AgSbSe (Pmn21, no. 31) was studied in HSE06, where its near-Fermi-level density of states (DOS, window half-width ≈ 0.2 eV) equals 0.282 states/eV per atom.

SiCN2 (Pmn21, no. 31) was studied in r2SCAN, where its harmonic mean of the directional hole effective masses equals 0.580 m0, its largest normal-mode wavenumber at the simulation cell's Brillouin-zone center equals 1189 cm-1 and its ΔH_mix relative to CN (Pnnm) and SiN (Pnnm) equals 251.9 meV per atom.

Within r2SCAN, CdZnS2 (I-42d) is found to have a lowest zone-center optical phonon frequency (negative if imaginary) of 65.22 cm-1, an average κ_L at 300 K of 10.69 W/m·K, a κ_lat ⊥ c at 300 K of 11.10 W/m·K and an average lattice thermal conductivity of the isotopically pure crystal at 300 K of 11.18 W/m·K.

Cu2Al (I4/mmm, no. 139) (constrained to the Au2Al lattice) was studied in PBEsol, where its lowest zone-center optical phonon frequency (negative if imaginary) equals 80.13 cm-1.